Simulation summary

Task: estimate the PET-OMAD-S (machine-learned potential) result for a HfGe₂(0001) slab (P6₂22, hexagonal) (t_film = 11.6 Å).
Answer: surface energy 1.63 J/m²

Q: What does optB86b-vdW give for a MoCr(010) slab (Cmmm, orthorhombic) (t_film = 12.8 Å) (remark: doubtful: it includes the strain energy of another functional's geometry)?
A: The surface energy is 3.08 J/m².

Q: What does PET-MAD-S 1.6 (machine-learned potential) give for an InBP₂(112̄0) slab (R3m, rhombohedral) (t_film = 3.6 Å)?
A: The surface energy is 0.18 J/m².

Q: What does PBEsol give for a Cd₂SSe(110) slab (I4̄2d, tetragonal) (t_film = 4.2 Å)?
A: The surface energy is 0.32 J/m².

Task: estimate the HSE06 result for the (100) surface of IrCoNi2Al4 (I4mm) (4.0 Å film) (remark: doubtful: it includes the strain energy of another functional's geometry).
Answer: surface energy 2.09 J/m²

Q: What does PET-OMAD-S (machine-learned potential) give for an Ag₂AsS₃(010) slab (Imm2, orthorhombic) (t_film = 11.4 Å)?
A: The surface energy is 0.21 J/m².

Q: What does HSE06 give for the (001) surface of Y3Sc2 (C2/c) (4.1 Å film) (remark: doubtful: it includes the strain energy of another functional's geometry)?
A: The surface energy is 1.20 J/m².

Q: What does PBEsol give for a MgPtPdGe(110) slab (F4̄3m, cubic) (t_film = 6.6 Å)?
A: The surface energy is 0.98 J/m².

Task: estimate the PBEsol result for the (001) surface of Sc6Rh5Ge (Immm) (6.8 Å film).
Answer: surface energy 1.68 J/m²

Q: What does r²SCAN+SOC give for a LuPb₂(101) slab (I4/mmm, tetragonal) (t_film = 10.9 Å)?
A: The surface energy is 0.62 J/m².

Task: estimate the MACE-MPA-0 (machine-learned potential) result for a ZrIrCoZn(110) slab (F4̄3m, cubic) (t_film = 6.5 Å).
Answer: surface energy 1.73 J/m²

Task: estimate the HSE06 result for the (0001) surface of Pt3Al2 (P63/mmc) (13.0 Å film) (remark: doubtful: it includes the strain energy of another functional's geometry).
Answer: surface energy 1.16 J/m²

Task: estimate the vdW-DF-cx result for a HfNbSn(100) slab (I4/mmm, tetragonal) (t_film = 8.0 Å) (remark: doubtful: it includes the strain energy of another functional's geometry).
Answer: surface energy 2.27 J/m²

Q: What does r²SCAN+rVV10 give for a MoRu₄Co(112̄0) slab (P6̄m2, hexagonal) (t_film = 6.7 Å) (remark: doubtful: it includes the strain energy of another functional's geometry)?
A: The surface energy is 3.34 J/m².

Q: What does LDA give for an Y₆C₂NTe₃(010) slab (C2/m, monoclinic) (t_film = 5.6 Å) (remark: doubtful: it includes the strain energy of another functional's geometry)?
A: The surface energy is 1.62 J/m².

Task: estimate the MACE-MPA-0 (machine-learned potential) result for the (100) surface of RuIr2Co (I4/mmm) (5.6 Å film).
Answer: surface energy 2.76 J/m²